Relaxed structures from a DFT study of these cases:
- an N vacancy with added F near the interface of h-BN on monolayer MoS2
- an N vacancy near the interface of h-BN on monolayer MoS2

They can include metastable forms and reference structures, such as a clean host or a free molecule. Learned potentials proposed many of the starting structures, and made any amorphous part.

A periodic cell (B126FMo26N125S52), relaxed in r2SCAN+rVV10:
330
Lattice="11.4384 0 0 0 19.8119 0 0 0 16.3476" pbc="T T T"
S 1.298 0.018 1.48
S 9.656 0.783 1.495
S 6.581 1.546 1.505
S 3.511 2.309 1.495
S 0.411 3.074 1.498
S 8.776 3.828 1.516
S 5.703 4.589 1.519
S 2.622 5.349 1.518
S 10.974 6.112 1.523
S 7.897 6.871 1.528
S 4.822 7.629 1.527
S 1.741 8.392 1.527
S 10.096 9.154 1.529
S 7.019 9.911 1.526
S 3.942 10.667 1.522
S 0.86 11.433 1.523
S 9.22 12.191 1.52
S 6.141 12.946 1.51
S 3.058 13.702 1.498
S 11.419 14.475 1.504
S 8.34 15.227 1.489
S 5.269 16.004 1.482
S 2.178 16.768 1.477
S 10.538 17.533 1.477
S 7.453 18.308 1.482
S 4.379 19.068 1.487
Mo 1.742 1.8 3.033
Mo 3.507 15.493 3.026
Mo 0.419 16.264 3.04
Mo 8.767 17.022 3.023
Mo 5.696 17.79 3.039
Mo 2.62 18.551 3.034
Mo 10.975 19.314 3.037
Mo 7.899 0.265 3.051
Mo 4.819 1.027 3.053
Mo 10.099 2.55 3.061
Mo 7.019 3.313 3.071
Mo 3.942 4.074 3.068
Mo 0.859 4.837 3.07
Mo 9.218 5.598 3.08
Mo 6.14 6.359 3.082
Mo 3.061 7.121 3.081
Mo 11.418 7.885 3.084
Mo 8.338 8.646 3.085
Mo 5.261 9.406 3.083
Mo 2.182 10.169 3.082
Mo 10.539 10.932 3.082
Mo 7.46 11.691 3.076
Mo 4.381 12.45 3.067
Mo 1.301 13.217 3.066
Mo 9.66 13.977 3.063
Mo 6.58 14.736 3.05
S 1.306 0.035 4.566
S 9.663 0.763 4.609
S 6.578 1.526 4.616
S 3.494 2.289 4.611
S 0.425 3.048 4.614
S 8.781 3.812 4.628
S 5.698 4.575 4.631
S 2.62 5.335 4.63
S 10.979 6.1 4.635
S 7.898 6.865 4.639
S 4.821 7.627 4.639
S 1.743 8.392 4.639
S 10.098 9.157 4.64
S 7.019 9.92 4.638
S 3.943 10.683 4.635
S 0.864 11.45 4.633
S 9.219 12.21 4.631
S 6.139 12.97 4.622
S 3.065 13.737 4.612
S 11.421 14.5 4.617
S 8.336 15.257 4.604
S 5.255 16.011 4.596
S 2.205 16.752 4.566
S 10.504 17.527 4.567
S 7.457 18.29 4.596
S 4.373 19.054 4.601
F 0.853 17.994 6.534
B 1.013 18.876 7.553
B 6.673 8.799 7.945
N 5.583 9.747 7.938
B 5.849 11.165 7.938
N 7.212 11.634 7.936
N 2.342 19.213 7.947
N 11.333 19.677 7.931
B 2.618 0.808 8.025
B 0.16 1.276 8.008
N 1.523 1.744 7.999
B 9.148 1.707 8.025
B 6.694 2.179 8.014
N 10.502 2.202 8.031
B 4.247 2.671 8.018
N 8.056 2.651 7.998
N 5.608 3.132 7.991
B 1.791 3.154 8.007
N 3.155 3.616 8.002
B 10.773 3.617 8.018
N 0.696 4.09 8.017
B 8.323 4.072 7.983
B 5.873 4.55 7.968
N 9.681 4.553 8.003
B 3.421 5.03 8.001
N 7.234 5.02 7.96
B 0.966 5.503 8.037
N 4.782 5.497 7.976
N 2.328 5.971 8.033
B 9.951 5.969 8.018
B 7.5 6.438 7.965
B 5.047 6.912 7.972
N 8.86 6.911 7.997
B 2.596 7.384 8.034
N 6.408 7.383 7.952
N 3.956 7.857 7.999
B 9.127 8.325 7.998
N 10.488 8.794 8.038
B 4.223 9.272 7.976
N 8.034 9.268 7.957
B 1.773 9.736 8.028
N 3.132 10.215 7.994
B 10.755 10.206 8.015
N 0.68 10.673 8.022
B 8.299 10.683 7.954
N 9.661 11.147 7.98
B 3.4 11.632 7.981
B 0.95 12.083 8.012
N 4.759 12.114 7.959
N 2.306 12.572 8.006
B 9.927 12.558 7.998
N 11.291 13.013 8.022
B 7.48 13.051 7.979
B 5.024 13.533 8.007
N 8.846 13.513 8.006
N 6.39 14.001 8.014
B 5.057 0.296 8.076
N 8.891 0.281 8.066
N 6.426 0.759 8.065
N 3.98 1.257 8.062
N 11.312 6.441 8.053
B 0.142 7.854 8.056
N 1.504 8.324 8.06
B 2.571 13.989 8.065
B 0.121 14.408 8.113
N 3.923 14.475 8.067
B 9.123 14.925 8.091
B 6.656 15.417 8.082
B 4.149 15.898 8.127
N 8.042 15.875 8.117
N 5.546 16.352 8.12
B 8.386 17.274 8.15
B 5.874 17.755 8.13
B 3.385 18.234 8.079
N 7.264 18.211 8.134
N 4.769 18.69 8.112
B 9.998 19.155 8.055
B 7.523 19.628 8.094
N 1.465 14.916 8.15
N 10.498 15.373 8.166
N 3.003 16.835 8.184
N 9.806 17.72 8.18
B 1.585 16.341 8.265
B 10.929 16.737 8.269
N 5.042 0.3 11.288
B 8.855 0.3 11.293
N 2.591 0.772 11.281
B 6.404 0.772 11.287
N 0.14 1.243 11.281
B 3.953 1.243 11.282
B 1.502 1.715 11.278
N 9.128 1.715 11.283
N 6.677 2.187 11.278
B 10.489 2.187 11.279
N 4.225 2.659 11.276
B 8.038 2.659 11.277
N 1.774 3.13 11.273
B 5.587 3.13 11.274
B 3.136 3.602 11.271
N 10.762 3.602 11.272
B 0.685 4.074 11.269
N 8.31 4.074 11.268
N 5.859 4.545 11.265
B 9.672 4.545 11.267
N 3.408 5.017 11.264
B 7.221 5.017 11.263
N 0.957 5.489 11.262
B 4.77 5.489 11.261
B 2.319 5.961 11.26
N 9.944 5.96 11.26
N 7.493 6.432 11.257
B 11.306 6.432 11.259
N 5.042 6.904 11.256
B 8.855 6.904 11.257
N 2.591 7.376 11.256
B 6.404 7.376 11.255
N 0.14 7.848 11.256
B 3.953 7.847 11.255
B 1.502 8.319 11.257
N 9.127 8.319 11.255
N 6.676 8.791 11.254
B 10.489 8.791 11.258
N 4.225 9.263 11.257
B 8.038 9.262 11.257
N 1.774 9.735 11.261
B 5.587 9.734 11.259
B 3.136 10.206 11.264
N 10.761 10.206 11.264
B 0.685 10.677 11.271
N 8.31 10.678 11.264
N 5.859 11.149 11.266
B 9.672 11.149 11.272
N 3.408 11.621 11.276
B 7.221 11.621 11.272
N 0.957 12.093 11.288
B 4.77 12.093 11.278
B 2.319 12.564 11.294
N 9.944 12.564 11.29
N 7.493 13.036 11.286
B 11.306 13.036 11.304
N 5.042 13.508 11.291
B 8.855 13.508 11.299
N 2.591 13.979 11.313
B 6.404 13.98 11.293
N 0.14 14.451 11.326
B 3.953 14.451 11.307
B 1.502 14.922 11.328
N 9.127 14.922 11.317
N 6.676 15.395 11.302
B 10.489 15.394 11.329
N 4.225 15.866 11.31
B 8.038 15.866 11.312
N 1.774 16.337 11.331
B 5.587 16.338 11.304
B 3.136 16.81 11.315
N 10.761 16.809 11.332
B 0.685 17.282 11.321
N 8.311 17.282 11.312
N 5.859 17.753 11.3
B 9.672 17.754 11.316
N 3.408 18.225 11.302
B 7.221 18.225 11.302
N 0.957 18.696 11.304
B 4.77 18.697 11.297
B 2.318 19.168 11.294
N 9.945 19.169 11.303
N 7.494 19.64 11.294
B 11.307 19.639 11.294
N 1.499 8.318 14.448
B 5.04 0.298 14.502
N 8.851 0.299 14.522
N 6.401 0.77 14.498
N 3.951 1.241 14.54
B 6.673 2.185 14.537
N 3.133 3.602 14.548
B 10.759 3.602 14.545
N 0.683 4.074 14.528
N 9.671 4.545 14.532
B 3.405 5.017 14.525
B 0.955 5.489 14.486
N 4.767 5.489 14.543
N 2.316 5.96 14.481
B 9.943 5.96 14.5
B 7.492 6.431 14.545
N 11.304 6.431 14.461
B 5.039 6.904 14.537
N 8.854 6.903 14.513
B 2.588 7.375 14.475
B 0.138 7.846 14.454
N 3.949 7.847 14.508
B 9.126 8.317 14.51
N 10.487 8.789 14.472
B 4.222 9.261 14.534
B 1.771 9.732 14.485
N 3.132 10.204 14.521
B 10.759 10.204 14.503
N 0.682 10.675 14.5
N 9.67 11.147 14.545
B 0.954 12.09 14.545
N 6.402 13.98 14.546
N 3.951 14.451 14.547
B 9.124 14.923 14.544
B 6.674 15.395 14.501
B 4.224 15.866 14.512
N 8.035 15.867 14.498
N 5.585 16.337 14.47
N 3.135 16.809 14.523
B 8.307 17.281 14.486
B 5.857 17.752 14.459
N 9.668 17.753 14.519
B 3.407 18.224 14.515
N 7.218 18.224 14.453
N 4.768 18.695 14.474
B 9.941 19.167 14.539
B 7.49 19.638 14.487
B 2.589 0.77 14.56
B 0.137 1.242 14.579
N 1.5 1.714 14.581
B 9.124 1.714 14.55
N 10.486 2.186 14.571
B 4.223 2.657 14.551
N 8.035 2.657 14.552
B 1.772 3.13 14.554
N 5.584 3.129 14.554
B 8.309 4.073 14.552
B 5.856 4.545 14.558
N 7.219 5.016 14.559
N 6.402 7.375 14.554
B 6.674 8.789 14.562
N 8.036 9.26 14.551
N 5.584 9.733 14.572
B 8.309 10.676 14.564
B 5.856 11.148 14.583
B 3.405 11.619 14.555
N 7.219 11.62 14.589
N 4.767 12.092 14.579
N 2.316 12.563 14.56
B 9.942 12.563 14.563
B 7.491 13.036 14.569
N 11.303 13.034 14.568
B 5.04 13.508 14.559
N 8.853 13.508 14.566
B 2.589 13.978 14.567
B 0.137 14.45 14.577
N 1.5 14.922 14.578
N 10.486 15.395 14.564
B 1.773 16.337 14.561
B 10.758 16.81 14.554
N 0.682 17.281 14.568
B 0.955 18.696 14.569
N 2.317 19.166 14.554
N 11.303 19.639 14.575

A periodic cell (B126FMo26N125S52), relaxed in r2SCAN+rVV10:
330
Lattice="11.4384 0 0 0 19.8119 0 0 0 16.3476" pbc="T T T"
S 1.779 0.544 1.519
S 10.134 1.308 1.512
S 7.053 2.073 1.512
S 3.978 2.834 1.508
S 0.898 3.596 1.504
S 9.253 4.361 1.504
S 6.175 5.124 1.503
S 3.099 5.887 1.501
S 0.018 6.651 1.502
S 8.375 7.413 1.503
S 5.296 8.174 1.503
S 2.217 8.938 1.505
S 10.576 9.701 1.509
S 7.496 10.46 1.51
S 4.415 11.222 1.513
S 1.335 11.987 1.52
S 9.697 12.748 1.521
S 6.616 13.507 1.52
S 3.533 14.272 1.529
S 0.456 15.033 1.534
S 8.819 15.791 1.526
S 5.735 16.555 1.528
S 2.655 17.316 1.536
S 11.017 18.073 1.526
S 7.935 18.837 1.521
S 4.854 19.599 1.524
Mo 0.016 0.045 3.071
Mo 8.375 0.806 3.07
Mo 5.296 1.569 3.07
Mo 2.217 2.331 3.064
Mo 10.574 3.092 3.062
Mo 7.494 3.855 3.062
Mo 4.416 4.617 3.059
Mo 1.338 5.379 3.057
Mo 9.695 6.141 3.059
Mo 6.614 6.903 3.059
Mo 3.537 7.664 3.058
Mo 0.458 8.426 3.06
Mo 8.815 9.188 3.062
Mo 5.735 9.948 3.063
Mo 2.656 10.71 3.068
Mo 11.015 11.473 3.071
Mo 7.936 12.234 3.072
Mo 4.856 12.995 3.077
Mo 1.776 13.759 3.083
Mo 10.136 14.522 3.084
Mo 7.057 15.283 3.079
Mo 3.977 16.046 3.087
Mo 0.897 16.808 3.089
Mo 9.255 17.57 3.077
Mo 6.177 18.333 3.079
Mo 3.096 19.094 3.084
S 1.775 0.56 4.625
S 10.134 1.318 4.623
S 7.055 2.081 4.623
S 3.975 2.843 4.619
S 0.897 3.603 4.615
S 9.254 4.365 4.617
S 6.173 5.127 4.616
S 3.097 5.887 4.613
S 0.019 6.648 4.614
S 8.374 7.41 4.615
S 5.294 8.169 4.615
S 2.218 8.929 4.617
S 10.576 9.691 4.62
S 7.495 10.451 4.621
S 4.416 11.21 4.625
S 1.335 11.973 4.629
S 9.695 12.737 4.629
S 6.618 13.5 4.631
S 3.537 14.263 4.639
S 0.458 15.027 4.643
S 8.815 15.793 4.632
S 5.742 16.556 4.637
S 2.658 17.318 4.646
S 11.012 18.084 4.626
S 7.938 18.845 4.631
S 4.859 19.609 4.633
B 10.64 16.887 7.656
N 9.443 17.681 7.742
B 0.558 18.461 7.663
N 10.387 15.409 7.783
N 1.98 18.934 7.795
B 9.665 19.096 7.793
N 11.033 19.526 7.758
B 4.776 0.161 7.911
N 8.587 0.208 7.901
B 2.293 0.573 7.852
N 6.137 0.648 7.933
N 3.666 1.076 7.891
B 11.323 1.12 7.883
N 1.247 1.567 7.894
B 3.962 2.504 7.918
B 1.531 2.989 7.949
N 5.329 2.994 7.941
N 2.891 3.465 7.934
B 3.178 4.886 7.938
N 4.541 5.363 7.924
B 4.83 6.78 7.915
B 2.381 7.255 7.936
N 6.194 7.259 7.926
N 3.747 7.728 7.904
N 1.297 8.204 7.947
B 6.483 8.676 7.921
B 4.035 9.144 7.911
N 7.846 9.156 7.933
B 1.581 9.621 7.93
N 5.401 9.623 7.913
N 2.949 10.087 7.923
B 10.572 10.101 7.93
N 0.496 10.574 7.926
B 8.132 10.575 7.925
B 5.69 11.04 7.95
N 9.493 11.058 7.909
N 7.055 11.528 7.946
B 0.777 11.993 7.927
B 9.777 12.48 7.894
N 11.136 12.96 7.897
N 8.711 13.45 7.909
B 11.418 14.385 7.924
B 9.004 14.883 7.863
N 7.868 15.774 7.908
B 8.095 17.188 7.864
N 6.986 18.116 7.925
N 4.509 18.557 7.939
B 7.233 19.532 7.92
B 8.875 1.615 7.964
B 6.422 2.063 7.956
N 10.242 2.07 7.979
N 7.785 2.547 7.999
B 10.525 3.482 8.023
N 0.452 3.945 8.01
B 8.073 3.958 8.019
B 5.621 4.413 7.951
N 6.986 4.896 7.99
B 0.734 5.363 8.003
N 2.096 5.837 7.959
B 9.724 5.842 8.033
B 7.276 6.312 7.975
N 11.089 6.313 8.023
N 8.64 6.788 8.004
B 11.372 7.731 7.98
B 8.926 8.205 7.967
N 10.289 8.681 7.965
B 3.236 11.498 7.955
N 4.599 11.974 7.989
N 2.148 12.438 7.952
B 7.344 12.95 7.959
B 4.883 13.385 8.034
B 2.435 13.839 8.023
N 6.243 13.872 8.017
B 6.51 15.285 7.985
N 5.407 16.214 8.008
B 5.628 17.633 7.968
B 3.144 18.068 7.957
N 9.439 4.428 8.051
N 3.792 14.315 8.078
N 1.35 14.779 8.093
B 4.062 15.726 8.059
N 2.965 16.654 8.129
B 1.704 16.1 8.46
F 0.924 16.755 9.35
N 6.544 2.005 11.238
N 4.092 2.476 11.236
B 7.906 2.477 11.239
N 1.642 2.948 11.235
B 5.454 2.949 11.232
B 3.003 3.421 11.229
N 10.63 3.42 11.231
B 0.553 3.893 11.227
N 8.178 3.893 11.232
N 5.727 4.365 11.226
B 9.54 4.365 11.229
N 3.276 4.837 11.218
B 7.089 4.837 11.229
N 0.826 5.309 11.219
B 4.638 5.309 11.221
B 2.187 5.782 11.217
N 9.813 5.781 11.227
N 7.362 6.253 11.227
B 11.175 6.254 11.223
N 4.911 6.726 11.219
B 8.724 6.726 11.227
N 2.46 7.198 11.217
B 6.273 7.198 11.222
N 0.009 7.67 11.224
B 3.822 7.67 11.218
B 1.371 8.142 11.223
N 8.997 8.142 11.226
N 6.546 8.614 11.22
B 10.359 8.614 11.227
N 4.095 9.086 11.22
B 7.908 9.086 11.222
N 1.644 9.559 11.231
B 5.457 9.558 11.221
B 3.005 10.031 11.233
N 10.632 10.03 11.235
B 0.555 10.503 11.249
N 8.182 10.502 11.224
N 5.73 10.973 11.226
B 9.544 10.975 11.24
B 7.092 11.446 11.229
N 7.365 12.861 11.242
N 4.909 0.117 11.28
B 8.726 0.118 11.29
N 2.458 0.588 11.323
B 6.271 0.589 11.257
N 0.009 1.059 11.304
B 3.819 1.06 11.277
B 1.37 1.532 11.287
N 8.996 1.533 11.255
B 10.359 2.004 11.259
N 3.278 11.446 11.257
N 0.827 11.919 11.294
B 4.64 11.917 11.255
B 2.189 12.391 11.316
N 9.817 12.391 11.272
B 11.179 12.865 11.333
N 4.912 13.332 11.286
B 8.728 13.334 11.277
B 6.275 13.803 11.268
N 9.001 14.748 11.329
N 6.546 15.218 11.281
B 7.91 15.689 11.309
B 5.455 16.16 11.329
N 8.183 17.103 11.323
N 5.728 17.574 11.308
B 7.091 18.045 11.293
B 4.635 18.514 11.339
N 7.363 19.459 11.27
N 2.462 13.803 11.408
N 0.013 14.276 11.448
B 3.824 14.274 11.374
B 10.36 15.221 11.449
N 4.094 15.688 11.41
B 9.546 17.572 11.414
N 3.276 18.043 11.447
B 2.185 18.987 11.445
N 9.815 18.988 11.367
B 11.178 19.457 11.406
B 1.375 14.747 11.539
B 3.004 16.628 11.538
N 10.63 16.632 11.549
N 0.826 18.519 11.543
B 0.558 17.1 11.619
N 1.653 16.152 11.705
N 0.578 3.876 14.442
N 9.566 4.347 14.427
B 0.85 5.291 14.444
B 9.838 5.762 14.435
N 11.199 6.234 14.432
B 9.022 1.519 14.536
B 6.571 1.99 14.542
N 10.383 1.99 14.507
B 4.118 2.462 14.549
N 7.932 2.461 14.505
B 1.667 2.933 14.5
N 5.481 2.933 14.538
N 3.028 3.405 14.513
B 10.655 3.404 14.451
B 8.205 3.876 14.469
B 5.753 4.348 14.518
B 3.3 4.82 14.505
N 7.115 4.819 14.488
N 4.663 5.291 14.526
N 2.211 5.763 14.478
B 7.387 6.234 14.493
B 4.936 6.706 14.534
N 8.749 6.705 14.465
B 2.483 7.178 14.508
N 6.298 7.178 14.531
B 0.033 7.649 14.479
N 3.845 7.65 14.54
N 1.394 8.121 14.507
B 9.021 8.12 14.498
B 6.57 8.594 14.531
N 10.382 8.592 14.503
B 4.119 9.066 14.539
N 7.932 9.065 14.524
B 1.667 9.536 14.537
N 5.481 9.538 14.534
N 3.03 10.009 14.538
B 10.655 10.007 14.544
B 8.203 10.481 14.531
B 5.753 10.954 14.509
B 3.303 11.425 14.527
N 7.115 11.425 14.509
N 4.664 11.897 14.494
B 7.387 12.841 14.511
B 4.936 13.312 14.489
N 6.298 13.784 14.48
N 3.847 14.254 14.521
B 6.57 15.198 14.517
N 5.481 16.141 14.525
B 4.936 0.103 14.59
N 8.749 0.104 14.598
B 2.484 0.575 14.604
N 6.298 0.575 14.576
B 0.033 1.048 14.574
N 3.846 1.047 14.586
N 1.395 1.519 14.557
N 0.578 10.479 14.559
N 9.565 10.952 14.555
B 0.852 11.895 14.581
N 2.214 12.367 14.557
B 9.838 12.367 14.58
N 11.2 12.838 14.614
N 8.748 13.312 14.559
B 2.487 13.782 14.575
B 0.035 14.253 14.649
N 1.398 14.723 14.648
B 9.021 14.726 14.6
B 4.12 15.669 14.554
N 7.931 15.67 14.568
N 3.032 16.611 14.627
B 8.204 17.084 14.612
B 5.753 17.555 14.568
B 3.303 18.027 14.63
N 7.114 18.028 14.587
N 4.664 18.499 14.595
B 9.838 18.973 14.65
B 7.387 19.443 14.59
N 10.382 15.196 14.669
B 1.67 16.139 14.664
B 10.655 16.612 14.694
N 0.58 17.084 14.716
N 9.565 17.557 14.677
B 0.851 18.5 14.683
N 2.214 18.971 14.657
N 11.2 19.445 14.659

A periodic cell (B126FMo26N125S52, charge +1, net moment 1 μB), relaxed in r2SCAN+rVV10:
330
Lattice="11.4384 0 0 0 19.8119 0 0 0 16.3476" pbc="T T T"
S 1.739 0.61 1.51
S 10.095 1.37 1.517
S 7.018 2.132 1.521
S 3.941 2.893 1.522
S 0.861 3.653 1.523
S 9.217 4.416 1.524
S 6.138 5.177 1.524
S 3.063 5.937 1.523
S 11.421 6.699 1.523
S 8.338 7.46 1.522
S 5.26 8.219 1.521
S 2.182 8.98 1.518
S 10.539 9.741 1.517
S 7.459 10.501 1.516
S 4.38 11.261 1.512
S 1.298 12.021 1.505
S 9.656 12.784 1.506
S 6.581 13.55 1.508
S 3.502 14.313 1.497
S 0.415 15.079 1.494
S 8.776 15.844 1.502
S 5.707 16.609 1.503
S 2.619 17.372 1.496
S 10.975 18.134 1.503
S 7.899 18.898 1.511
S 4.825 19.661 1.51
Mo 1.739 13.806 3.049
Mo 3.942 16.096 3.048
Mo 11.418 0.096 3.064
Mo 8.338 0.858 3.074
Mo 5.26 1.621 3.074
Mo 2.181 2.381 3.075
Mo 10.539 3.144 3.078
Mo 7.458 3.907 3.08
Mo 4.381 4.668 3.08
Mo 1.303 5.43 3.08
Mo 9.66 6.193 3.08
Mo 6.579 6.954 3.079
Mo 3.502 7.715 3.078
Mo 0.423 8.477 3.076
Mo 8.779 9.238 3.075
Mo 5.7 9.998 3.074
Mo 2.62 10.761 3.068
Mo 10.979 11.523 3.066
Mo 7.898 12.283 3.067
Mo 4.819 13.045 3.062
Mo 10.094 14.569 3.052
Mo 7.02 15.333 3.062
Mo 0.858 16.859 3.051
Mo 9.217 17.62 3.06
Mo 6.14 18.384 3.065
Mo 3.062 19.149 3.056
S 1.741 0.595 4.623
S 10.1 1.36 4.629
S 7.017 2.126 4.632
S 3.94 2.887 4.632
S 0.863 3.649 4.634
S 9.218 4.415 4.635
S 6.139 5.177 4.636
S 3.063 5.939 4.636
S 11.422 6.703 4.635
S 8.339 7.465 4.634
S 5.26 8.225 4.633
S 2.182 8.989 4.631
S 10.541 9.752 4.628
S 7.46 10.509 4.628
S 4.378 11.272 4.625
S 1.299 12.037 4.617
S 9.659 12.796 4.618
S 6.578 13.555 4.62
S 3.494 14.322 4.609
S 0.415 15.069 4.591
S 8.782 15.84 4.616
S 5.696 16.602 4.615
S 2.627 17.368 4.592
S 10.974 18.129 4.607
S 7.899 18.887 4.623
S 4.818 19.65 4.621
F 0.873 16.829 6.921
B 1.773 16.045 7.621
N 4.635 5.305 7.948
B 4.914 6.721 7.935
N 6.277 7.193 7.935
N 3.826 7.663 7.934
B 6.555 8.608 7.942
B 4.106 9.076 7.948
N 5.468 9.552 7.95
N 1.405 14.714 7.901
N 3.033 16.602 7.923
B 4.894 0.113 8
N 8.702 0.13 8.025
N 6.253 0.588 7.985
N 3.801 1.05 8.001
B 8.979 1.55 8.034
B 6.531 2.008 7.984
B 4.081 2.475 7.983
N 7.893 2.481 8.014
N 5.442 2.944 7.967
B 1.635 2.956 8.046
N 2.995 3.417 8.003
B 8.172 3.899 8.023
B 5.722 4.363 7.963
B 3.273 4.836 7.981
N 7.085 4.835 7.987
B 0.824 5.311 8.041
N 2.186 5.778 8
B 9.812 5.784 8.041
B 7.363 6.251 7.974
N 11.175 6.252 8.043
N 8.725 6.724 8.003
B 2.463 7.193 7.968
B 0.013 7.666 7.998
N 1.375 8.136 7.974
B 9.003 8.138 7.976
N 10.364 8.611 7.978
N 7.917 9.083 7.953
B 1.654 9.549 7.965
N 3.017 10.018 7.971
B 10.641 10.024 7.963
N 0.565 10.497 7.962
B 8.193 10.496 7.971
B 5.746 10.963 7.997
N 9.555 10.974 7.97
B 3.298 11.425 8.019
N 7.107 11.443 8.001
B 0.844 11.905 7.985
N 4.657 11.903 8.042
N 2.207 12.368 8.035
B 9.83 12.384 7.999
B 7.381 12.853 8.042
N 11.194 12.864 7.989
N 8.747 13.337 8.037
B 2.495 13.766 8.025
B 0.04 14.263 7.988
B 5.718 17.563 8.04
B 3.276 18.02 8.008
N 7.075 18.045 8.027
N 4.621 18.504 8.017
B 7.339 19.464 8.006
B 2.445 0.592 8.06
B 11.431 1.097 8.08
N 1.357 1.53 8.068
N 10.343 2.016 8.065
B 10.622 3.435 8.07
N 0.547 3.893 8.069
N 9.534 4.369 8.062
B 4.935 13.31 8.076
N 6.292 13.794 8.089
N 3.846 14.253 8.071
B 9.006 14.743 8.081
B 6.557 15.203 8.096
N 10.398 15.237 8.106
B 4.126 15.659 8.055
N 7.92 15.687 8.089
N 5.47 16.148 8.095
B 8.148 17.101 8.069
N 9.523 17.597 8.106
N 2.161 18.952 8.109
B 9.774 19.017 8.088
N 11.14 19.473 8.116
B 10.508 16.627 8.208
B 0.803 18.64 8.213
N 4.905 0.122 11.281
B 8.716 0.125 11.301
N 2.454 0.594 11.288
B 6.266 0.596 11.286
N 0.002 1.065 11.295
B 3.816 1.067 11.286
B 1.364 1.539 11.294
N 8.989 1.537 11.286
N 6.538 2.009 11.275
B 10.35 2.011 11.291
N 4.087 2.48 11.275
B 7.899 2.483 11.278
N 1.636 2.952 11.279
B 5.449 2.954 11.272
B 2.998 3.425 11.275
N 10.623 3.424 11.274
B 0.546 3.897 11.275
N 8.172 3.896 11.265
N 5.721 4.367 11.261
B 9.533 4.369 11.268
N 3.27 4.839 11.263
B 7.082 4.84 11.262
N 0.819 5.31 11.263
B 4.632 5.311 11.261
B 2.18 5.783 11.262
N 9.806 5.782 11.258
N 7.355 6.254 11.255
B 11.168 6.254 11.26
N 4.904 6.726 11.255
B 8.717 6.726 11.257
N 2.453 7.197 11.257
B 6.266 7.197 11.256
N 0.002 7.669 11.255
B 3.815 7.669 11.258
B 1.363 8.14 11.258
N 8.989 8.141 11.255
N 6.538 8.612 11.256
B 10.351 8.611 11.258
N 4.087 9.084 11.257
B 7.9 9.083 11.259
N 1.636 9.556 11.257
B 5.449 9.555 11.259
B 2.998 10.026 11.259
N 10.623 10.027 11.259
B 0.547 10.498 11.261
N 8.173 10.499 11.262
N 5.722 10.971 11.261
B 9.534 10.969 11.267
N 3.27 11.443 11.258
B 7.083 11.441 11.268
N 0.819 11.914 11.26
B 4.632 11.913 11.264
B 2.181 12.384 11.26
N 9.807 12.386 11.271
N 7.356 12.858 11.274
B 11.168 12.855 11.271
N 4.905 13.33 11.263
B 8.717 13.327 11.284
N 2.453 13.802 11.252
B 6.266 13.8 11.278
N 0.002 14.273 11.268
B 3.816 14.272 11.262
B 1.365 14.744 11.264
N 8.99 14.745 11.289
N 6.539 15.217 11.282
B 10.351 15.213 11.29
N 4.088 15.689 11.259
B 7.9 15.687 11.299
N 1.636 16.16 11.258
B 5.45 16.16 11.28
B 2.999 16.631 11.268
N 10.623 16.632 11.282
B 0.548 17.102 11.28
N 8.173 17.104 11.3
N 5.722 17.576 11.282
B 9.533 17.576 11.308
N 3.271 18.047 11.272
B 7.083 18.048 11.299
N 0.82 18.519 11.281
B 4.633 18.52 11.284
B 2.184 18.992 11.29
N 9.807 18.991 11.302
N 7.356 19.463 11.291
B 11.168 19.465 11.305
N 3.81 14.275 14.443
B 11.436 1.069 14.533
N 1.359 1.54 14.527
B 8.986 1.54 14.527
N 10.347 2.012 14.496
N 7.897 2.483 14.519
B 1.631 2.956 14.507
N 2.992 3.427 14.532
B 10.619 3.427 14.467
N 0.542 3.898 14.463
B 8.169 3.898 14.498
N 9.53 4.369 14.456
B 3.265 4.842 14.539
N 7.079 4.84 14.525
B 0.814 5.313 14.477
N 2.175 5.785 14.515
B 9.802 5.784 14.47
B 7.352 6.256 14.533
N 11.163 6.256 14.467
N 8.713 6.727 14.502
B 2.448 7.2 14.543
B 11.435 7.67 14.509
N 1.358 8.143 14.535
B 8.985 8.142 14.529
N 10.346 8.614 14.528
B 1.632 9.558 14.549
N 2.994 10.031 14.548
B 8.167 10.502 14.547
B 5.717 10.974 14.522
B 3.267 11.445 14.512
N 7.078 11.446 14.52
B 0.816 11.916 14.54
N 4.628 11.918 14.484
N 2.177 12.389 14.504
B 7.35 12.861 14.5
N 11.164 12.86 14.55
B 4.9 13.332 14.456
N 8.711 13.333 14.527
B 2.45 13.803 14.485
N 6.261 13.804 14.456
B 11.436 14.275 14.546
N 1.36 14.746 14.514
B 8.983 14.747 14.538
B 6.532 15.218 14.477
B 4.082 15.689 14.465
N 7.894 15.69 14.517
B 1.632 16.161 14.529
N 5.443 16.162 14.466
N 2.993 16.633 14.497
B 5.716 17.576 14.518
B 3.265 18.048 14.534
N 7.077 18.048 14.546
N 4.627 18.52 14.536
B 4.899 0.124 14.563
N 8.713 0.125 14.562
B 2.448 0.597 14.556
N 6.261 0.596 14.567
N 3.81 1.068 14.566
B 6.535 2.012 14.554
B 4.082 2.484 14.559
N 5.445 2.954 14.561
B 5.717 4.37 14.554
N 4.627 5.313 14.565
B 4.9 6.728 14.574
N 6.262 7.199 14.57
N 3.81 7.672 14.576
B 6.534 8.615 14.565
B 4.083 9.087 14.565
N 7.896 9.086 14.554
N 5.445 9.559 14.562
B 10.619 10.029 14.551
N 0.542 10.502 14.552
N 9.529 10.974 14.556
B 9.801 12.389 14.55
N 10.346 15.218 14.562
B 10.618 16.633 14.578
N 0.543 17.105 14.571
B 8.166 17.105 14.553
N 9.528 17.577 14.585
B 0.815 18.521 14.572
N 2.176 18.992 14.56
B 9.802 18.993 14.578
B 7.35 19.464 14.564
N 11.164 19.465 14.571
